Within DD-RSH-CAM, SrO4Br2 in Ccce, No. 68 is found to have a computed smallest direct gap of 5.698 eV.
Within r2SCAN0, HgMoO4 (mercury molybdenum oxide) in C2/c, No. 15 (uniaxially strained by +2.4% along [100], zero transverse strain) is found to have a computed smallest direct gap of 4.683 eV.
Rb2PdH6 (rubidium palladium hydride) in Fm-3m, No. 225 was studied in M05-2X, where its computed smallest direct gap equals 6.702 eV.
Within evGW0@r2SCAN, Ca2MgSe3 (calcium magnesium selenide) in P-3m1, No. 164 (constrained to the Ca2MgS3 lattice) is found to have a computed smallest direct gap of 4.752 eV.
Within HSE06, CdMg4S4Se in R3m, No. 160 is found to have a computed smallest direct gap of 2.640 eV.
RuSi4P4 in P1, No. 1 was studied in rSCAN, where its computed smallest direct gap equals 1.975 eV.
BaGaAlSe4 (barium gallium aluminum selenide) in P4/nbm, No. 125 (under biaxial strain of +1.5% in the (001) plane) was studied in r2SCANh, where its computed smallest direct gap equals 3.256 eV.
Within vdW-DF-cx, YAlN2 (yttrium aluminum nitride) in P3m1, No. 156 (under biaxial strain of -1% in the (10-10) plane) is found to have a computed smallest direct gap of 2.419 eV.